DFT results

| Compound | Symmetry | Functional | Remark | Formation energy [eV atom⁻¹] |
|---|---|---|---|---|
| RbTlIn₂I₂Cl₂ | P2/m | LDA | doubtful: it includes the strain energy of another functional's geometry | -0.99 |